1. CaY4Pt5, thin film exposing the (101) face, approximately 10 Å thick, {510} in cubic notation: N12 work function 3.4 eV
2. Hf6RuGa2 (space group P-62m), neutral Hf vacancy (14-fold site), 27-atom cell, from the pure elements: SCAN (remark: doubtful: it includes the strain energy of another functional's geometry) defect formation energy 3.0 eV
3. L12 Ni3Sn, Re substituting for Sn, 1 in 8: HSE06 (remark: doubtful: it includes the strain energy of another functional's geometry) substitution energy 1.6 eV
4. tetragonal TaCo5Al4 (space group P4/mmm, tetragonal), (110) face, d_slab = 7.9 Å: r²SCAN density of states within about 0.2 eV of the Fermi level 0.724 states/eV per atom
5. tetragonal Sr2Zn3Ga4Si (space group P-4m2, tetragonal), Si_i⁰, vs. pure elements, 30 atoms/cell: r²SCAN defect formation energy 2.3 eV
6. Ti2Cu2Al11Ga (space group P1), far pair: GGA-PBEsol (remark: doubtful: the cells may differ in a second way, such as a distortion that only some of them made, so their differences needn't come from the stated change) interaction energy of the pair (negative for attraction) -0.123 eV
7. monoclinic ZrTiTe4 (space group P2/m, monoclinic), Sn_Te (next to 1 Ti and 2 Zr), 1 out of 16: HISS density of states within about 0.4 eV of the Fermi level 0.341 states/eV per atom
8. Y2V2O7 (space group Fd-3m), Fe substituting for V, 1 in 8: HSE06 (remark: doubtful: it includes the strain energy of another functional's geometry) substitution energy 4.2 eV
9. Ni7PtAl4 (space group Pm): GGA-PBEsol bulk modulus 195 GPa
10. trigonal NbSnS3Se (space group P3m1, trigonal), Sb_Sn (next to 6 S), 1 out of 6: r²SCAN+rVV10 substitution energy 1.3 eV
11. orthorhombic Ba3SrPBr5 (space group Imm2, orthorhombic): HSE06 density 4.027 g/cm³, mean distance to the nearest neighbour 3.174 Å, lattice constant a 4.761 Å, lattice constant b 18.48 Å, lattice constant c 8.720 Å, mean distance from Sr to its 6 nearest neighbours 3.140 Å
12. CaYPS (space group R3m): HISS elastic constant C33 127.3 GPa, elastic constant C44 54.11 GPa, Poisson's ratio (Hill average) 0.211, longitudinal speed of sound in a polycrystal 6.403 km/s, transverse speed of sound in a polycrystal 3.874 km/s, elastic Debye temperature 446.6 K
13. monoclinic PtCo2NiGe4 (space group Pm, monoclinic): LAK density of states within about 0.4 eV of the Fermi level 0.295 states/eV per atom
14. PtAg2 (space group P-3m1): HSE06 calculated band gap 0.0 eV
15. monoclinic Ba2GeBi2 (space group C2/m, monoclinic): HSE06 calculated gap between filled and empty levels 0.000 eV
16. monoclinic Ra2CdBi2 (space group C2/c, monoclinic), In_Cd, 1 out of 6: r²SCAN lattice constant a 10.71 Å, lattice constant b 15.06 Å, lattice constant c 7.487 Å, mean distance from the doped site to its 4 nearest neighbours 3.068 Å, change in volume per atom 0.531 %